1. gas-phase dissociative electron attachment e⁻ + Mo(iPrCp) → Mo + iPrCp⁻: ωB97M-V//ωB97X-D3(BJ) (remark: not checked against measurements) thermochemical threshold energy at 0 K 0.57 eV
2. CH2OH adsorbed on Si-terminated CoSi2(111): rev-vdW-DF2 net Bader charge on the adsorbate -0.52 e, work function change on adsorption (one adsorbate per 1.12 nm²) 0.03 eV, highest harmonic wavenumber of the adsorbate 3550 cm-1
3. dissociative electron attachment to gas-phase AlCl2(NH3) giving AlCl(NH3)⁻ (a weakly bound complex of fragments) + Cl: r2SCAN-D4//ωB97X-D3(BJ) (remark: not checked against measurements) thermochemical threshold energy at 0 K 3.99 eV
4. Ru(0001)-(2×2) with 0.25 ML of O in hcp sites, surface Ru atom (bonded to 9 Ru, and to C and Al of the adsorbate; 1.1 Å below the adsorbate-free surface's top heavy atom) beside reacted AlMe3 (split into C2H6Al (on O and Ru) and CH3 (on Ru)), coverage 0.99 × 10¹⁴ cm⁻²: r2SCAN+rVV10 (remark: other products may be lower) shortest bond length Ru-Ru 2.60 Å, longest bond length Ru-Ru 2.74 Å, bond length Ru-C (to the adsorbate) 2.52 Å, bond length Ru-Al (to the adsorbate) 2.91 Å
5. bond scission of adsorbed CH<sub>3</sub>C(O)CHCCH<sub>2</sub> that gives CH<sub>3</sub>C(O)CHCCH* and H* on molybdenum (321): harmonic transition-state theory on r2SCAN+rVV10//rev-vdW-DF2 (remark: the same calculation in rev-vdW-DF2 missed its lab check on barriers) log10 of the forward rate constant in s⁻¹ (200 °C) 10.2, log10 of the forward rate constant in s⁻¹ (300 °C) 10.7, log10 of the forward rate constant in s⁻¹ (400 °C) 11.1, log10 of the backward rate constant in s⁻¹ (300 °C, per site at unit coverages) 1.3, log10 of the reaction probability per collision from the gas (300 °C) 0.0
6. self-trapped holes (a peroxide at charge +2) in amorphous Ga2O3, on atoms within a few Å of an O site at the top of the valence band, originally bonded to Ga at 1.78 Å, Ga at 1.92 Å, Ga at 1.94 Å: DFT-r2SCAN (remark: a learned potential made the glass; not checked against measurements, and a related check on crystals missed; a single hole may be bound too weakly; one site in one model; a lower form of another sort isn't counted) transition level below conduction band (+2/+1) 1.66 eV, transition level below conduction band (+1/0) 2.33 eV, transition level above valence band (+2/+1) 0.75 eV, transition level above valence band (+1/0) 0.08 eV
7. a-In–Ga–Zn–O with cation ratio In:Ga:Zn = 1:1:2, O atom (bonded to 2 In and 2 Zn; 3.56 Å from the defect) at interstitial H (charge -1; as H on metal; nearest metals Zn at 1.7 Å, In at 1.9 Å, Ga at 2.9 Å, Zn at 3.4 Å and Zn at 3.5 Å): HSE06 on r2SCAN geometries (remark: such values missed their lab check; a learned potential made the glass; usually not the lowest form at this charge) quadrupole coupling C_Q of ¹⁷O 1.56 MHz
8. gaseous Co(CH3O)(CO)2: ωB97M-V//ωB97X-D3(BJ) ground-state spin multiplicity 3
9. gas-phase dissociative electron attachment e⁻ + Co(EtCp)H → CoH + EtCp⁻: PBE0-D3(BJ)//ωB97X-D3(BJ) (remark: not checked against measurements) thermochemical threshold energy at 0 K 1.58 eV
10. Ir(111), with a quarter layer of O in fcc hollows (2×2), after adsorbing 15.7 Cl per nm², removal of one surface atom as IrCl3(g), 1.02 nm² surface cell: RPBE//r2SCAN+rVV10 (remark: not checked against measurements; a rebuilt layer, which a real surface needn't reach; an upper bound; r2SCAN+rVV10's magnetism here may be an artefact) removal energy (at the easiest site found, with any ligands taken from the surface) 1.32 eV
11. gaseous Mo(PhEt)(CO), name: carbonyl(ethylbenzene)molybdenum: r2SCAN-D4//ωB97X-D3(BJ) (remark: not checked against measurements) vertical ionization energy 6.42 eV, adiabatic ionization energy 6.26 eV, vertical electron affinity 0.64 eV, adiabatic electron affinity 0.87 eV, anion vertical detachment energy 1.06 eV
12. (001)-oriented SrRuO<sub>3</sub>/P4mm-BaTiO<sub>3</sub>/SrRuO<sub>3</sub> heterostructure with SrO-terminated electrodes under short-circuit boundary conditions, 17 cation planes thick, ending in TiO2, cubic perovskite SrRuO3 strained to fit the film, abrupt single-domain model, with Al in place of all the outermost cations at its top interface, polarized toward the top interface, at the interface that the polarization points away from: r2SCAN+rVV10 (remark: not checked against measurements) distance from the film's outermost cations to the electrode's first plane 1.98 Å, buckling of the electrode's first plane 0.11 Å, Bader charge of the nearer half of the electrode 2.15 e/nm², mean Bader charge of the film's outermost O -1.31 e, greatest height of the film's O beyond its outermost cations 0.14 Å